Calculations on the Bi4Se3(0001)/Zr(0001) interface with r2SCAN+rVV10 yield a separation work of 2.90 J m⁻², a minimum atom–atom distance between film and substrate of 2.68 angstrom and a V_CPD of 0.640 eV.
With r2SCAN+rVV10, we obtain for the TiO2(112) (I4_1/amd)/perovskite CaSnO3(010) interface a separation work of 1.91 J m⁻², a minimum atom–atom distance between film and substrate of 2.00 angstrom and an interface dipole barrier of 1.42 eV.
Calculations on the GaP(100)/cubic LaAlO3(100) interface, fit 3 with r2SCAN+rVV10 yield a separation work of 1.44 J m⁻², a minimum atom–atom distance between film and substrate of 1.85 angstrom and an interface dipole barrier of 1.77 eV.
Calculations on P63/mmc MoS2(0001) on F-43m ZnTe(110), fit 3 with r2SCAN+rVV10 yield a separation work of 0.213 J m⁻², a minimum atom–atom distance between film and substrate of 3.47 angstrom and an interface dipole barrier of 0.127 eV.